Computed values

crystal & system & theory & remark & net W growth per cycle at 100 °C [atoms/nm²] \\
\hline
thermal ALD of W on W(110) from WH2Cp2, then O2, then CH3OH & doses: 10 Pa for 2 s then 100 Pa for 10 s then 100 Pa for 10 s, with 5 s purges & a mean-field microkinetic model on r²SCAN+rVV10//rev-vdW-DF2 (worse than guessing on published processes) & this model missed its lab check; the precursor already loosens a ligand as it lands; the model has no sink for the precursor's carbon, so any that stays limits growth; saturation is unsure, as dense layers rebuild the surface; no growth of W, with solid W17O47 favoured; that may be false, as this functional puts deposition too far uphill & 0.00 \\